First-principles data

monoclinic AlCoNa2O4 (C2/m, no. 12) was studied in PBEsol, where its a-axis length equals 10.65 Å, its unit cell dimension b equals 2.881 Å and its c-axis lattice parameter equals 4.968 Å.